r²SCAN+rVV10 shifted to the HSE06 gap predicts that CsGdSe2 (R-3m, No. 166) has a refractive index in the long-wavelength limit of 2.30, an ε∞ of 5.28, an optical constant n at 589 nm of 2.45, a Δn (long-wavelength limit) of 0.082, a double refraction for 589 nm light of 0.123 and a photon energy at which the direct absorption coefficient reaches 1 μm⁻¹ of 3.12 eV.
r²SCAN gives NbFeAs (F-43m) an electron effective mass of 0.33 m_0.